Calculated properties

We ran r2SCAN on HSE06 geometries on the Si–Mg complex (Si_{N}–Mg_{Si}) in β-Si3N4 (space group No. 176) (charge 0, spin 1/2, on the N site with 3 Si at a mean 1.73 Å, about Cs symmetry, nucleus: Si with 3 N at 1.75 to 1.76 Å, with the most spin) and found that its Voronoi spin population of the atom is 0.274 electrons.
When Ca on Hf's site next to W on Hf's site in monoclinic HfO2 (space group P21/c) (charge -1, spin 1/2, about C1 symmetry, nucleus: Hf with 7 O at 2.04 to 2.23 Å, 3.41 Å from the atom with the most spin) is calculated with DD-PBE0 on HSE06 geometries, the Voronoi spin population of the atom is 0.006 electrons.
We ran r2SCAN on HSE06 geometries on Sc on Si's site in Si2N2O (space group Cmc21) (charge +1, spin 1, about C1 symmetry, nucleus: Si with 1 O at 1.61 Å and 3 N at 1.70 to 1.73 Å, 3.36 Å from the atom with the most spin) and found that its Voronoi spin population of the atom is -0.005 electrons.
We ran HSE06 on the Hf–Cl complex (Hf_{Zr}–Cl_{O}) in monoclinic ZrO2 (space group No. 14) (charge 0, spin 1/2, on the O site with 3 Zr at a mean 2.09 Å, about C1 symmetry, nucleus: Zr with 6 O at 2.10 to 2.27 Å and 1 Cl at 2.44 Å, with the most spin) and found that its Voronoi spin population of the atom is 0.390 electrons, its PAW-sphere s spin population of the atom is 0.030 electrons and its Nd↑ − Nd↓ in the atom's PAW sphere is 0.290 electrons.
We ran DD-PBE0 on HSE06 geometries on the vacancy–La complex (V_{O}–La_{Hf}) in HfZrO4 (space group No. 7) (polar orthorhombic phase, Hf and Zr in alternate (001) planes, charge -2, spin 1/2, on the O site with 2 Hf and 1 Zr at a mean 2.11 Å, about C1 symmetry, nucleus: Zr with 7 O at 2.00 to 2.29 Å, with the most spin) and found that its Voronoi spin population of the atom is 0.238 electrons.
We ran HSE06 on a Fe interstitial in GaAs (charge +2, spin 2, about C3v symmetry, nucleus: Fe with 4 As at 2.48 to 2.61 Å and 6 Ga at 2.86 to 3.00 Å, part of the defect and with the most spin) and found that its Voronoi spin population of the atom is 3.421 electrons, its PAW-sphere s spin population of the atom is 0.023 electrons, its net p-electron spin within the atom's projector augmented-wave sphere is 0.025 electrons and its Nd↑ − Nd↓ in the atom's PAW sphere is 3.298 electrons.
When Cd on the Si site in 4H-SiC (4H polytype, charge +1, spin 3/2, on the hexagonal site of Si, about C3v symmetry, nucleus: Si with 4 C at 1.86 to 1.88 Å, 1.86 Å from the atom with the most spin, mean of 3 alike, the higher in isotropic coupling's size of 2 such) is calculated with DD-PBE0 on HSE06 geometries, the Voronoi spin population of the atom is 0.008 electrons.
When W on Ga's site in wurtzite GaN (space group P63mc) (charge +2, spin 1/2, about Cs symmetry, nucleus: W with 4 N at 1.91 to 1.94 Å, part of the defect and with the most spin) is calculated with r2SCAN on HSE06 geometries, the Voronoi spin population of the atom is 0.679 electrons.
We ran r2SCAN on HSE06 geometries on the F–Al complex (F_{O}–Al_{Ti}) in antiferrodistortive SrTiO3 (charge +1, spin 1/2, on the O site with 4 Sr and 2 Ti at a mean 2.49 Å, about C1 symmetry, nucleus: Sr with 11 O at 2.68 to 2.82 Å and 1 F at 2.94 Å, 2.72 Å from the atom with the most spin) (remark: some of the distortion may be the host's own) and found that its Voronoi spin population of the atom is -0.004 electrons.
When the O–Al complex (O_{C}–Al_{C}) in diamond (C) (charge 0, spin 1/2, about Cs symmetry, nucleus: C with 3 C at 1.48 to 1.50 Å, with the most spin) is calculated with r2SCAN on HSE06 geometries, the Voronoi spin population of the atom is 0.668 electrons.
When a Ga-vacancy complex (V_{Ge}–Ga_{Ge}) in Ge (at the measured lattice, charge 0, spin 1/2, about Cs symmetry, nucleus: Ge with 4 Ge at 2.45 to 2.46 Å, 6.29 Å from the atom with the most spin, mean of 2 alike) is calculated with r2SCAN on HSE06 geometries (remark: sensitive to the k-mesh), the Voronoi spin population of the atom is 0.018 electrons.
When the Y–Al complex (Y_{Zr}–Al_{Si}) in zircon-type ZrSiO4 (charge -1, spin 1/2, about Cs symmetry, nucleus: Al with 4 O at 1.70 to 1.80 Å, part of the defect, 1.8 Å from the atom with the most spin) is calculated with DD-PBE0 on HSE06 geometries, the Voronoi spin population of the atom is -0.004 electrons.
When Ga on Si's site next to Pt on Si's site in diamond cubic Si (space group Fd-3m) (charge 0, spin 1/2, about Cs symmetry, nucleus: Si with 1 Pt at 2.33 Å and 3 Si at 2.35 to 2.39 Å, 2.33 Å from the atom with the most spin, mean of 2 alike) is calculated with DD-PBE0 on HSE06 geometries, the Voronoi spin population of the atom is 0.063 electrons.
We ran r2SCAN on HSE06 geometries on the Zn–F complex (Zn_{Sn}–F_{O}) in cassiterite (SnO2) (charge 0, spin 1/2, about Cs symmetry, nucleus: Sn with 6 O at 2.03 to 2.09 Å, 4.8 Å from the atom with the most spin, mean of 2 alike) and found that its Voronoi spin population of the atom is 0.000 electrons.
When Cd on the Si site in zinc-blende SiGe (space group No. 216) (an ordered alloy, charge -1, spin 1/2, about Cs symmetry, nucleus: Ge with 4 Si at 2.40 to 2.41 Å, 3.79 Å from the atom with the most spin, mean of 2 alike) is calculated with r2SCAN on HSE06 geometries (remark: sensitive to the k-mesh), the Voronoi spin population of the atom is 0.032 electrons.
We ran r2SCAN on HSE06 geometries on Ir on the Ga site in monoclinic Ga2O3 (charge +1, spin 1/2, on the Ga site with 6 O at a mean 2.00 Å, about Cs symmetry, nucleus: Ir with 6 O at 1.95 to 2.04 Å, part of the defect and with the most spin) and found that its Voronoi spin population of the atom is 0.659 electrons.
We ran HSE06 on the Si–Cl complex (Si_{Al}–Cl_{O}) in sapphire (Al2O3) (charge -1, spin 1/2, about C1 symmetry, nucleus: Si with 3 O at 1.84 to 2.03 Å, part of the defect and with the most spin) and found that its Voronoi spin population of the atom is 0.548 electrons, its PAW-sphere s spin population of the atom is 0.091 electrons, its net p-electron spin within the atom's projector augmented-wave sphere is 0.221 electrons and its Nd↑ − Nd↓ in the atom's PAW sphere is 0.009 electrons.
When the Sc–B complex (Sc_{Al}–B_{Al}) in AlN (charge -1, spin 1/2, about C1 symmetry, nucleus: Sc with 5 N at 2.08 to 2.86 Å, part of the defect and with the most spin) is calculated with PBEsol on HSE06 geometries, the Voronoi spin population of the atom is 0.273 electrons.
When the Ti–Al complex (Ti_{Hf}–Al_{Si}) in zircon-type HfSiO4 (charge 0, spin 1/2, about Cs symmetry, nucleus: Al with 4 O at 1.70 to 1.83 Å, part of the defect, 1.83 Å from the atom with the most spin) is calculated with PBEsol on HSE06 geometries, the Voronoi spin population of the atom is -0.005 electrons.